First-principles data

Formula; Symmetry; Case; Functional; Remark; Result
WZr₂Hf₂C₅; R3̄m, No. 166; -; r2SCAN; -; N(E) within ~0.4 eV of EF 0.202 states/eV per atom
KO₃Br; R3m, No. 160; (112̄0) surface plane, d_slab = 17.8 Å; PBEsol; -; computed Eg 3.81 eV
HfSnS2Se2; Cm; -; PBE+D3(BJ); -; N(E) within ~0.2 eV of EF 0.175 states/eV per atom
HfO2; Pca21; (100) surface, 5.3 Å film; PW91; doubtful: it includes the strain energy of another functional's geometry; surface formation energy 1.17 J/m2
Pb₅S₄Se; R3̄m, No. 166; -; PBE; -; lowest optical-branch frequency at the BZ center (negative for an imaginary mode) 28.06 cm⁻¹
Be2Pb2As3P; R3m; -; PBEsol; -; V/N 22.5 A^3/atom
α-AlF₃; R3̄c, No. 167; (101̄0) surface plane, d_slab = 5.7 Å; PBEsol; -; CBM depth below vacuum 3.88 eV
Zr3Ge3N8; R3; neutral N vacancy (next to 1 Ge), 28-atom cell; PBEsol; -; maximum change in position of a host atom 0.214 Å
BiPd₂Sb; P6̄m2, No. 187; (112̄0) surface plane, d_slab = 4.2 Å; PW91; -; N(E) within ~0.2 eV of EF 0.559 states/eV per atom
InAs; -; (110)-oriented film, t ≈ 9 Å, outermost As atoms replaced with N; PBE; -; computed direct gap Eg,dir 0.229 eV
PdPtF₈; C2, No. 5; (100) surface plane, d_slab = 6.7 Å; LDA; doubtful: the gap is so narrow that the bands may be crossed or inverted; computed Eg 0.03 eV
MnFeB2; -; (100) film, about 7 Å thick (on the ordered crystal's own axes), with V for the outermost Fe; r2SCAN; -; "N(E) within ~0.2 eV of EF 0.389 states/eV per atom; electron spin polarization in an energy window around EF 24.48 %; maximum atom-resolved spin moment 2.906 μB"
TiSi; Cmmm, No. 65; -; PBE; -; N(E) within ~0.2 eV of EF 0.597 states/eV per atom
MgAl2; P-3m1; neutral Mg vacancy, 24-atom cell; r2SCAN; -; N(E) within ~0.4 eV of EF 0.405 states/eV per atom
dolomite-type MgCdC2O6; R-3; Li substituting for Mg, 1 in 4; PBE+D3; -; "total magnetization of the cell 1 μB; maximum atom-resolved spin moment 0.070 μB"
SnCdSrH₂; P3m1, No. 156; (112̄0) surface plane, d_slab = 9.5 Å; HSE06; -; valence band maximum below the vacuum level 4.50 eV